DFT results

Crystal & Symmetry & System & Method & Remark & Result \\
\hline
EuHCl & P4/nmm & +1% uniaxial strain along [110] & PBEsol+U & - & calculated band gap 1.92 eV \\
Sc$_{2}$In$_{2}$As$_{3}$F$_{3}$ & C2, #5 & - & LAK & doubtful & hole mass (harmonic mean over directions) 1.284 m_e \\